Simulation summary

r2SCAN+rVV10 with HSE06 band edges gives Pnnm Pd2B(101) on P63mc InN(10-10) (remark: this method failed a lab check: a barrier's change between two metals on one substrate) an electron barrier of -0.495 eV and a hole barrier of 1.18 eV.
r2SCAN+rVV10 with HSE06 band edges gives the 1L-GeSe/cobalt(10$\bar{1}$0) interface (remark: the sheet didn't stay whole; this method failed a lab check: a barrier's change between two contacts, against spectra) an electron barrier of 1.04 eV and a hole barrier of 0.830 eV.
r2SCAN+rVV10 with HSE06 band edges gives a Fm$\bar{3}$m aluminum(100)/P2$_1$/c BaO$_2$H$_2$(001) stack (remark: this method failed a lab check: a barrier's change between two metals on one substrate) an electron barrier of 3.04 eV and a hole barrier of 3.44 eV.
r2SCAN+rVV10 with HSE06 band edges predicts that a Pm$\bar{3}$m SrTl(100)/P4$_2$/nmc zirconia(001) stack (remark: this method failed a lab check: a barrier's change between two metals on one substrate) has an electron barrier of 0.434 eV and a hole barrier of 5.26 eV.
r2SCAN+rVV10 with HSE06 band edges predicts that aluminum fluoride (11$\bar{2}$0) with a copper(001) overlayer has an electron barrier of 1.57 eV.
r2SCAN+rVV10 with HSE06 band edges gives Pnma NiSi(111) on F-43m InAs(100) (remark: this method failed a lab check: a barrier's change between two metals on one substrate) an electron barrier of -0.0397 eV and a hole barrier of 0.330 eV.
r2SCAN+rVV10 with HSE06 band edges gives a Fm$\bar{3}$m calcium(100)/I4/mmm barium orthostannate (001) stack (remark: this method failed a lab check: a barrier's change between two metals on one substrate) an electron barrier of 0.102 eV and a hole barrier of 4.32 eV.
r2SCAN with HSE06 band edges predicts that Lu$_3$Si$_5$ on top of Cd$_2$SeTe(110) (remark: this method failed a lab check: a barrier's change between two contacts on one III–V crystal; this method failed a lab check: a barrier's change between two nitrides or other such compounds on Si or Ge) has an electron barrier of -0.184 eV and a hole barrier of 1.28 eV.
r2SCAN with HSE06 band edges gives lutetium on top of aluminum arsenide (110) (remark: this method failed a lab check: a barrier's change between two contacts on one III–V crystal; this method failed a lab check: a barrier's change between two nitrides or other such compounds on Si or Ge) an electron barrier of 0.549 eV and a hole barrier of 1.44 eV.
r2SCAN+rVV10 with HSE06 band edges predicts that a Fm$\bar{3}$m platinum(111)/Pnma Sr$_3$SiO(100) stack (remark: this method failed a lab check: a barrier's change between two metals on one substrate) has an electron barrier of 0.771 eV and a hole barrier of -0.0882 eV.
r2SCAN+rVV10 with HSE06 band edges gives a Pm$\bar{3}$m ErMg(110)/F$\bar{4}$3m aluminum antimonide (110) stack (remark: this method failed a lab check: a barrier's change between two metals on one substrate; 4f levels left out) an electron barrier of 0.808 eV and a hole barrier of 0.747 eV.
r2SCAN with hybrid band edges predicts that amorphous Al0.6Zr0.4O1.7 on GaN (remark: a learned potential made the glass; this method failed a lab check: barrier for electrons) has an electron barrier of 2.25 eV.